Formula & Space group & System & Theory & Remark & Result \\
\hline
thermal Ir ALD on Ir(111) (Ir(hfac)(CO)$_2$/purge/CH$_3$CH$_2$OH/purge) & - & doses: 10 Pa for 2 s then 100 Pa for 10 s, with 5 s purges, hfac: hexafluoroacetylacetonate & a mean-field microkinetic model on r²SCAN+rVV10//rev-vdW-DF2 (worse than guessing on published processes) & this model missed its lab check; the model has no sink for the precursor's carbon, so any that stays limits growth; no growth of Ir, with solid C favoured; that may be false, as this functional puts deposition too far uphill & net number of Ir atoms deposited per unit area per cycle at 100 °C 0.00 atoms/nm²; net number of Ir atoms deposited per unit area per cycle at 200 °C 0.00 atoms/nm²; net number of Ir atoms deposited per unit area per cycle at 300 °C 0.00 atoms/nm²; net number of Ir atoms deposited per unit area per cycle at 400 °C 0.00 atoms/nm² \\
one Ti atom on free-standing pristine monolayer WSe$_2$ in the 1H phase, under 4% biaxial tension & - & adsorption site, 81-atom periodic sheet & r²SCAN+rVV10 & the spin state depends on the k-mesh & energy of the highest occupied state referenced to the atom-side vacuum level -3.86 eV; energy of the lowest unoccupied state referenced to the atom-side vacuum level -3.75 eV \\
hydroxyl-terminated α-Al$_2$O$_3$(0001) (15.3 μ-OH/nm²) & - & band of the bend of OH bonded to two Al (one mode per cell) at the reacting site before the step O-MoCl4* + H2O → O-MoCl3(OH)* + HCl (earlier: MoCl5 binds at O-H and loses Cl as HCl), computational cell 1.4 nm² in area & GGA-PBEsol & not checked against measurements & infrared intensity per cell for polarization perpendicular to the surface 2.8 km/mol \\
BN & No. 216 & manganese incorporated on the boron sublattice, overall spin moment 4 μB when the defect charge is 0, 5 μB when it is -1 & HSE06 & - & ΔQ in the one-dimensional configuration coordinate diagram (0/-1) 0.64 amu^½ Å; peak atomic displacement for the 0/-1 charge-state pair 0.07 angstrom \\